Simulation summary

Within r2SCAN meta-GGA, trigonal Rb3NaCd2F9 (P-3m1, trigonal) is found to have a mean Bader basin volume (Rb) of 25.1 Å³, a mean Bader basin volume (Na) of 7.5 Å³, a mean Bader basin volume (Cd) of 12.9 Å³ and a mean Bader basin volume (F) of 15.6 Å³.